Computed values

According to mBJ, K2NaAlP2 [#72] has a theoretical excess of the least direct gap over the band gap in mBJ of 0.26 eV.